Q: What does DD-r²SCANH with spin-orbit coupling give for HfGe2MoTe3O2F16 in C2?
A: The calculated electronic band gap is 3.7 eV.

Q: What does r²SCAN give for ZrNbC2 in I41/amd?
A: The formation enthalpy is -0.8 eV per atom.

Q: What does a learned potential, on a structure that the potential relaxed and DFT didn't give for Zr8Si2P9 in No. 164?
A: The V_MLIP (MLIP-relaxed geometry, not DFT-relaxed) is 18.71 A^3/atom, the E_f (MLIP energy and geometry, not DFT-relaxed) is -1.243 eV per atom and the energy relative to competing phases from a machine-learning potential, on a geometry optimized with the potential but not with DFT is 62 meV/atom.

Task: estimate the r²SCAN result for chalcopyrite-type silver iron sulfide.
Answer: largest atom-resolved magnetic moment 3.39 μB, magnetization 0.00 T and energetic preference for ferromagnetism over the lowest-lying alternative ordering -484 meV per magnetic atom

Task: estimate the HSE06 result for BiInWO6 in No. 29.
Answer: calculated direct gap Eg^dir 3.23 eV and calculated E_gap with SO coupling 3.08 eV

Task: estimate the r²SCAN+rVV10 result for SnAs in Pbam.
Answer: compression modulus 17 GPa

Task: estimate the r²SCAN result for a (010) slab of sodium ditungstate (Na2W2O7) in No. 14.
Answer: ionization potential 6.9 eV

Task: estimate the r²SCAN result for Tb6Zr6N11 in No. 8.
Answer: atomic volume 14 A^3/atom

Task: estimate the HSE06 result for GdSiBO5 in No. 14.
Answer: calculated direct gap Eg^dir 7.23 eV

Task: estimate the HSE06 result for Ba2LuGaSe5 in No. 36.
Answer: magnetic moment 0.0 μ_B/atom

Task: estimate the r²SCAN result for Gd6Al9SiO23N in C2.
Answer: compression modulus 185 GPa

Q: What does HSE06 give for CuInTiS3 in Cmcm?
A: The calculated electronic band gap is 0.4 eV.

Q: What does r²SCAN give for Ta2Ga2C in No. 164?
A: The formation enthalpy is -0.3 eV per atom.

Q: What does HSE06 give for Ga3Mo4Te11 in P321?
A: The calculated direct gap Eg^dir is 1.47 eV and the calculated E_gap with SO coupling is 1.29 eV.

Q: What does r²SCAN give for CaReO4 in No. 14?
A: The calculated electronic band gap is 1.1 eV.

Q: What does HSE06+D3 give for CsMgAs in No. 129?
A: The calculated direct gap Eg^dir is 1.83 eV, the calculated E_gap with SO coupling is 1.63 eV, the density is 4.51 g/cc and the ΔE vs. competing phases is -177 meV/atom.